Computed values

| Formula | Symmetry | Case | Functional | Remark | Result |
|---|---|---|---|---|---|
| Ti3V2Ge3 | P63/mcm | (0001) surface | DFT (r2SCAN) | - | work function Φ 3.7 eV |
| tungsten disilicide/InGaAs2(001) metal-semiconductor junction | - | - | r2SCAN with HSE06 band edges | this method failed a lab check: a barrier's change between two contacts on one III–V crystal; this method failed a lab check: a barrier's change between two nitrides or other such compounds on Si or Ge | Schottky barrier Φ_n -0.0250 eV; Schottky barrier Φ_p 0.544 eV |
| Y2TiSnO7 | Imma | - | DFT (r2SCAN) | - | calculated density 5.63 g/cm3; energy above the lowest-energy combination of other phases 10 meV atom⁻¹; atomization energy per atom 6.52 eV per atom |
| MgCl2 on MgPSe3 | - | - | r2SCAN+rVV10 with HSE06 band edges | - | ΔE_c (top layer relative to the bottom layer) 1.76 eV |